DFT results

CsRbNiO2 (Cmcm)
functional: r2SCAN50
net magnetic moment μ: 0.40 μ_B/atom

MgMoAu2 (P4/mmm), on the lattice of MgMoIr2
functional: HSE06
mean density of states in a window of roughly ±0.2 eV centred on EF: 0.264 states/eV per atom
⟨vF⟩: 8.724 10⁵ m/s